clean TiN(100), surface N atom (bonded to 5 Ti, and to Ni of the adsorbate; 0.1 Å below the adsorbate-free surface's top heavy atom) beside reacted NiCp2 (split into C5H5Ni (on N) and C5H5 (on Ti)), coverage 0.86 per nm²
functional: r²SCAN+rVV10
remark: other products may be lower
minimum N–Ti bond length: 2.02 angstrom
longest N–Ti bond length: 2.17 angstrom
d(N–Ni_ads): 1.81 angstrom